DFT results

formula	symmetry	functional	result
TlAgPuBr6 (thallium silver plutonium bromide)	P-31c	r2SCAN+rVV10	d_NN(Pu–Br) 2.77 Å; d_NN(Ag–Br) 2.86 Å; d_NN(Tl–Br) 3.21 Å
RbUTeSe	R3m	r2SCAN+rVV10	d_NN(U–Se) 2.99 Å; d_NN(U–Te) 3.18 Å; d_NN(Rb–Se) 3.47 Å
V6MnFe5 intermetallic	Immm	DFT-r2SCAN	d_NN(V–Fe) 2.55 Å; d_NN(V–Mn) 2.56 Å
Sm5Ir2	C2/c	DFT-r2SCAN	d_NN(Sm–Ir) 2.78 Å
Fe3Ir2 intermetallic	C2/m	DFT-r2SCAN	d_NN(Fe–Fe) 2.56 Å; d_NN(Fe–Ir) 2.58 Å
La2Pt3Al4Si (lanthanum platinum aluminum silicide)	P-4m2	DFT-r2SCAN	d_NN(Pt–Al) 2.48 Å; d_NN(Al–Si) 2.56 Å; d_NN(La–Al) 3.29 Å
Ta4Al5 intermetallic	I4/mmm	DFT-r2SCAN	d_NN(Al–Al) 2.74 Å; d_NN(Ta–Al) 2.75 Å
Sr2ZnSn2 intermetallic	C2/m	DFT-r2SCAN	d_NN(Zn–Sn) 2.77 Å; d_NN(Sr–Zn) 3.38 Å; d_NN(Sr–Sn) 3.40 Å
Y2Co15Al2 intermetallic	R-3m	DFT-r2SCAN	d_NN(Co–Co) 2.36 Å; d_NN(Co–Al) 2.52 Å; d_NN(Y–Co) 2.86 Å
Cu9Ag intermetallic	Pmmm	DFT-r2SCAN	d_NN(Cu–Cu) 2.51 Å; d_NN(Ag–Ag) 2.61 Å
Fr4MnSb2Cl12	R-3m	r2SCAN+U+rVV10	d_NN(Sb–Cl) 2.49 Å; d_NN(Mn–Cl) 2.52 Å; d_NN(Fr–Cl) 3.69 Å
Ca3Au8Sb3 (calcium gold antimonide)	C2/m	DFT-r2SCAN	d_NN(Au–Sb) 2.65 Å; d_NN(Au–Au) 2.73 Å; d_NN(Ca–Au) 3.15 Å
C4H12Cl4Se2Te	P21/c	r2SCAN+rVV10	d_NN(C–H) 1.09 Å; d_NN(C–Se) 1.94 Å; d_NN(Te–Cl) 2.53 Å
Y5Co5Al intermetallic	Cmcm	DFT-r2SCAN	d_NN(Co–Co) 2.24 Å; d_NN(Co–Al) 2.52 Å; d_NN(Y–Co) 2.87 Å
Ba2Pt2In3 intermetallic	C2/m	DFT-r2SCAN	d_NN(Pt–In) 2.78 Å; d_NN(Ba–Pt) 3.34 Å
Ag2(PF6)F2	P-3m1	DFT-r2SCAN	d_NN(P–F) 1.61 Å; d_NN(Ag–F) 2.10 Å